First-principles data

When a Zn atom (bonded to 3 O at 1.84 to 1.99 Å; 4.0 Å from the defect's centre; 0.4 Å into the amorphous InGaZnO4 from the interface) at N on O's site with added H (charge +5; spin moment 1 μB; 3.7 Å into the amorphous InGaZnO4 from the interface) in a stack of a-Al$_2$O$_3$-coated a-InGaZnO$_4$ is calculated with PBEsol ΔSCF on HSE06 geometries (remark: atoms' shifts narrowly missed their lab check; one small model of the interface; includes a wider rearrangement of the stack; an unsure alignment; atoms move off their sites), the initial-state Zn 2p CLS vs. the mean line of the defect-free a-InGaZnO$_4$ interior is 1.62 eV and the total minus initial-state Zn 2p BE shift, both measured from the mean line inside the amorphous InGaZnO$_4$ with the defect absent is -0.07 eV.

When the Zn$_\text{Cu}$-Va$_\text{O}$ associate in cuprous oxide (Cu$_2$O) (Pn-3m, #224) (charge -1, atom: Zn with 1 O at 2.01 Å and 2 Cu at 2.44 to 2.58 Å, part of the defect) is calculated with r2SCAN ΔSCF (remark: such values missed their lab check, which had only other elements), the initial-state component of the Zn 2p XPS chemical shift, referenced to zinc substituting for copper in the +1 charge state is -1.78 eV.